First-principles data

CdGeN2 (Pna21) by r2SCAN+rVV10 => shear elastic modulus 75 GPa, elastic modulus 195 GPa